Simulation summary

r2SCAN gives A15 Nb3Sn [Pm-3n] an electronic density of states near the Fermi level (within about 0.4 eV) of 1.027 states/eV per atom.
PBEsol predicts that orthorhombic Ru$_2$YSi$_2$ [#69] has an electronic density of states near the Fermi level (within about 0.4 eV) of 0.504 states/eV per atom, a Hill shear modulus of 83.11 GPa, a modulus of elasticity (Hill average) of 213.4 GPa, a frequency of the highest optical mode at Γ in the computed cell of 403.2 cm-1, a ν (Hill average) of 0.284 and a longitudinal wave velocity of the polycrystalline aggregate of 6.228 km s⁻¹.
rev-vdW-DF2 predicts that cubic Zr$_3$HfC$_4$ [#221] has an electronic density of states near the Fermi level (within about 0.4 eV) of 0.151 states/eV per atom.
SCAN predicts that cubic Sn$_4$Sb$_3$As [#221] (remark: doubtful) has an electronic density of states near the Fermi level (within about 0.4 eV) of 0.430 states/eV per atom.
r2SCAN predicts that trigonal Hg$_3$Sr$_2$Ba [#164] has an electronic density of states near the Fermi level (within about 0.4 eV) of 0.661 states/eV per atom.
r2SCAN gives orthorhombic ScHfB$_4$ [#47] an electronic density of states near the Fermi level (within about 0.4 eV) of 0.182 states/eV per atom.
PBEsol predicts that cubic HgSr [#221] has an electronic density of states near the Fermi level (within about 0.4 eV) of 0.657 states/eV per atom, a Hill shear modulus of 17.10 GPa, a modulus of elasticity (Hill average) of 43.85 GPa, a C$_{11}$ of 50.93 GPa, a C$_{12}$ of 24.96 GPa and a C$_{44}$ of 20.55 GPa.
PBEsol gives Mg2AgRh [Fm-3m] an electronic density of states near the Fermi level (within about 0.4 eV) of 0.382 states/eV per atom, a frequency of the highest optical mode at Γ in the computed cell of 292.4 cm-1 and an enthalpy of mixing ΔH$_{mix}$ from the Pm$\bar{3}$m end members MgRh and MgAg of -22.85 meV/atom.
PBEsol gives tetragonal IrCu [#123] an electronic density of states near the Fermi level (within about 0.4 eV) of 1.343 states/eV per atom, a Hill shear modulus of 82.95 GPa, a modulus of elasticity (Hill average) of 224.9 GPa, a frequency of the highest optical mode at Γ in the computed cell of 254.3 cm-1, an enthalpy of mixing ΔH$_{mix}$ with respect to pure Fm$\bar{3}$m iridium and Fm$\bar{3}$m copper of 283.3 meV/atom and a ν (Hill average) of 0.356.
AM05 predicts that VW [Pm-3m] has an electronic density of states near the Fermi level (within about 0.4 eV) of 0.870 states/eV per atom.
PBE gives tetragonal Al$_2$TiTa [#123] (2 + 2 superlattice) an electronic density of states near the Fermi level (within about 0.4 eV) of 0.644 states/eV per atom.
PBEsol predicts that D0c AlPt$_3$ has an electronic density of states near the Fermi level (within about 0.4 eV) of 0.519 states/eV per atom, a Hill shear modulus of 88.29 GPa, a modulus of elasticity (Hill average) of 237.0 GPa, a C$_{11}$ of 400.8 GPa, a C$_{12}$ of 147.1 GPa and a C$_{13}$ of 206.2 GPa.
PBE gives cubic Au$_3$AgMg$_4$ [#229] an electronic density of states near the Fermi level (within about 0.4 eV) of 0.296 states/eV per atom, a frequency of the highest optical mode at Γ in the computed cell of 247.8 cm-1 and an enthalpy of mixing ΔH$_{mix}$ from the Pm$\bar{3}$m end members MgAg and MgAu of -4.456 meV/atom.
PBEsol predicts that β-AlCo has an electronic density of states near the Fermi level (within about 0.4 eV) of 0.426 states/eV per atom.
PBEsol predicts that AlB2-type NbB2 [P6/mmm] (remark: doubtful) has an electronic density of states near the Fermi level (within about 0.4 eV) of 0.320 states/eV per atom.
r2SCAN predicts that cubic SrBa [#221] has an electronic density of states near the Fermi level (within about 0.4 eV) of 1.376 states/eV per atom.
revPBE gives alpha-MoB$_2$ [#191] an electronic density of states near the Fermi level (within about 0.4 eV) of 0.481 states/eV per atom.
SCAN gives Ta3Au [Fm-3m] an electronic density of states near the Fermi level (within about 0.4 eV) of 0.770 states/eV per atom.
r2SCAN gives cubic Ti$_4$CN$_3$ [#221] an electronic density of states near the Fermi level (within about 0.4 eV) of 0.349 states/eV per atom.
PBEsol gives tetragonal AgLi [#123] (1 + 1 superlattice) an electronic density of states near the Fermi level (within about 0.4 eV) of 0.288 states/eV per atom, an unscreened plasma energy averaged over polarisation directions of 7.687 eV, an in-plane Drude plasma frequency of 7.789 eV, a ħω_p,c of 7.478 eV, a ρ × λ (directional average) of 9.490 10⁻¹⁶ Ω m² and a basal-plane ρλ of 9.256 10⁻¹⁶ Ω m².
PBE gives tetragonal RhCu [#123] an electronic density of states near the Fermi level (within about 0.4 eV) of 1.510 states/eV per atom, a Hill shear modulus of 54.15 GPa, a modulus of elasticity (Hill average) of 148.0 GPa, an enthalpy of mixing ΔH$_{mix}$ with respect to pure Fm$\bar{3}$m rhodium and Fm$\bar{3}$m copper of 146.4 meV/atom, a ν (Hill average) of 0.366 and a longitudinal wave velocity of the polycrystalline aggregate of 4.973 km s⁻¹.
PBE predicts that cubic ZrC has an electronic density of states near the Fermi level (within about 0.4 eV) of 0.156 states/eV per atom.
LDA predicts that tetragonal WTa [#129] (4 + 4 superlattice) has an electronic density of states near the Fermi level (within about 0.4 eV) of 0.629 states/eV per atom.
PBEsol predicts that trigonal ZnTl$_2$Y$_3$ [#164] has an electronic density of states near the Fermi level (within about 0.4 eV) of 0.679 states/eV per atom and an enthalpy of mixing ΔH$_{mix}$ from the Pm$\bar{3}$m end members YTl and YZn of 4.580 meV/atom.